Computed values

With PET-OMat-S (machine-learned potential), we obtain for PbGeSn2S2Se2 (space group P4/mmm) (1/1 superlattice) a Hill shear modulus of 25.00 GPa, a Hill-averaged Young's modulus of 64.77 GPa, an elastic stiffness coefficient c11 of 86.49 GPa, an elastic stiffness coefficient c12 of 57.36 GPa, an elastic stiffness coefficient c13 of 15.55 GPa and an elastic stiffness coefficient c33 of 124.7 GPa. Calculations on a two-dimensional (2D) nanosheet of CaCl2 (calcium chloride) with HSE06@PBE yield a theoretical lowest direct band-gap energy E_dir of 7.685 eV. Calculations on a two-dimensional (2D) nanosheet of VSSe (two monolayers in the same orientation, selenium above vanadium) with PBE+D3(BJ) (remark: doubtful) yield an interlayer binding energy of the bilayer of 0.593 J/m2. Calculations on HgZnSiSe2S2 (space group P-4) (2/2 superlattice) with GGA-PBEsol yield a ΔEf of -0.48 eV atom⁻¹. Calculations on a two-dimensional (2D) nanosheet of LuTlPI (two monolayers in the same orientation, thallium above iodine) with rev-vdW-DF2 (remark: doubtful) yield a VBM depth below vacuum of 5.51 eV. With GGA-PBEsol, we obtain for Pb2Sn2S2TeSe (space group Pm) (3/3 superlattice) a ρ of 7.068 g/cm^3, an average nearest-neighbor distance of 2.906 Å, a cell parameter a of 7.340 Å, a unit cell dimension b of 12.77 Å, a c-axis lattice parameter of 7.366 Å and a conventional unit cell angle β of 109.7 °. Calculations on Cd4TeSSe2 (space group Cm) (1/1 superlattice) with PET-OMat-S (machine-learned potential) yield an average volume per atom of 24.6 Å³/atom. Calculations on SrPd2AsSb (space group I4mm) with DFT-LDA yield a near-Fermi-level density of states (DOS, window half-width ≈ 0.4 eV) of 0.417 states/eV per atom.